First-principles data

Q: What does optB88-vdW give for a (001) slab of La2CrO6 (lanthanum chromium oxide) [C2/c, monoclinic] (8.0 Å film) (remark: doubtful: it includes the strain energy of another functional's geometry)?
A: The γ_surf is 0.91 J/m2.

Q: What does HSE06 give for the (110) surface of MgLa3Al2 [P4/mmm] (5.3 Å film) (remark: doubtful: it includes the strain energy of another functional's geometry)?
A: The γ_surf is 0.84 J/m2.

Task: estimate the HSE06 result for intermetallic PdCu4(010) surface [C2/m, monoclinic] (5.5 Å film) (remark: doubtful: it includes the strain energy of another functional's geometry).
Answer: γ_surf 1.42 J/m2

Task: estimate the LDA result for ordered Zr0.5Ti0.5MoC2(010) surface [C2/m, monoclinic] (7.7 Å film) (remark: doubtful: it includes the strain energy of another functional's geometry).
Answer: γ_surf 3.35 J/m2